{"formula": "Ir3Ge7 (100)/Gd2BiO2 (001) junction", "xc": "r2SCAN+rVV10", "work of separation [J/m^2]": 2.73, "minimum interfacial distance [Å]": 3.10, "Φ(Ir3Ge7) − Φ(Gd2BiO2) [eV]": 0.650}
{"formula": "gallium antimonide (110)/ZrCoBi (110) junction, coincidence cell 2", "xc": "r2SCAN+rVV10", "work of separation [J/m^2]": 1.65, "minimum interfacial distance [Å]": 2.33, "interface dipole [eV]": 0.621}